Calculated properties

4H-silicon carbide, vacant silicon site adjacent to substitutional fluorine on the carbon site, in its lowest form at each charge by DFT-r2SCAN (remark: not checked against measurements) → minimum principal component of the elastic dipole tensor, charge state +1, Fermi level at the valence band maximum (positive for expansion) 2.2 eV, second-largest principal value of the elastic dipole tensor Pij at q = +1 with the Fermi level at the valence band edge (positive sign for expansion) 3.2 eV, highest elastic dipole principal value for the defect with charge +1, Fermi level at the top of the valence band (expansion positive) 8.0 eV
diamond cubic Si (Fd-3m), Mn on Si's site, in its lowest form at each charge by DFT-HSE06 → lowest eigenvalue of the elastic dipole tensor in charge state 0 (positive for lattice expansion) 0.9 eV, second-largest principal component of the elastic dipole tensor for charge state 0 (positive if the defect expands the lattice) 0.9 eV, highest principal component of the elastic dipole tensor, P_max (charge state 0, positive for expansion of the host) 8.4 eV
ferroelectric orthorhombic hafnium oxide, oxygen–hafnium divacancy, in its lowest form at each charge by DFT-HSE06 (remark: the supercell may bias an open shell's anisotropy; not checked against measurements) → minimum principal component of the elastic dipole tensor, charge state -3, Fermi level at the valence band maximum (positive for expansion) 2.5 eV, second-largest principal value of the elastic dipole tensor Pij at q = -3 with the Fermi level at the valence band edge (positive sign for expansion) 13.3 eV, highest elastic dipole principal value for the defect with charge -3, Fermi level at the top of the valence band (expansion positive) 14.9 eV
beta-gallium oxide (#12), potassium interstitial, in the lowest form on its migration path by DFT-PBEsol (remark: a rival form or path lies close; not checked against measurements) → minimum principal component of the elastic dipole tensor, charge state +1, Fermi level at the valence band maximum (positive for expansion) 15.8 eV, second-largest principal value of the elastic dipole tensor Pij at q = +1 with the Fermi level at the valence band edge (positive sign for expansion) 19.2 eV, highest elastic dipole principal value for the defect with charge +1, Fermi level at the top of the valence band (expansion positive) 30.4 eV
alpha-alumina, substitutional zirconium on the aluminum site, in its lowest form at each charge by DFT-HSE06 (remark: the supercell may bias an open shell's anisotropy; not checked against measurements) → lowest eigenvalue of the elastic dipole tensor in charge state 0 (positive for lattice expansion) 15.4 eV, second-largest principal component of the elastic dipole tensor for charge state 0 (positive if the defect expands the lattice) 20.5 eV, highest principal component of the elastic dipole tensor, P_max (charge state 0, positive for expansion of the host) 22.3 eV
wurtzite aluminum nitride (#186), substitutional antimony on the nitrogen site, in its lowest form at each charge by DFT-HSE06 (remark: not checked against measurements) → minimum principal component of the elastic dipole tensor, charge state +2, Fermi level at the valence band maximum (positive for expansion) 20.3 eV, second-largest principal value of the elastic dipole tensor Pij at q = +2 with the Fermi level at the valence band edge (positive sign for expansion) 27.5 eV, highest elastic dipole principal value for the defect with charge +2, Fermi level at the top of the valence band (expansion positive) 34.9 eV